Sn2AlPtBa (Imm2) was studied in r²SCAN, where its minimum optical phonon frequency ω_min at the Γ point (imaginary modes negative) equals 33.85 cm⁻¹.
Within r²SCAN, AuPtZn2Ba (I4mm) is found to have a bulk resistivity at room temperature of 21.6 μΩ cm.